Simulation summary

Q: What does PBEsol give for CaFeO3 (calcium iron oxide) (space group No. 62)?
A: The calculated energy band gap is 0.00 eV.

Q: What does HSE06 give for intermetallic CrAl(100) surface (space group No. 129) (11.9 Å thin film)?
A: The calculated energy band gap is 0.00 eV.

Task: estimate the HSE06 result for intermetallic Cu8Li3Zn3 (space group No. 12).
Answer: calculated energy band gap 0.00 eV

Task: estimate the HISS result for HNiOCl(010) surface (space group No. 160) (6.5 Å thin film).
Answer: calculated energy band gap 5.16 eV